Calculated properties

r²SCAN run on NbFeI4F2 (space group C2/m) finished: magnetization M = 0.00 μB/atom